Formula, Symmetry, System, Method, E_vac − E_VBM [eV]
monoclinic RbSnCl3, "P21/m, #11", "(100) surface, 10.9 Å thin film", OFR2, 5.86
TiSn4S5Se5, -, sheet, HSE06, 6.47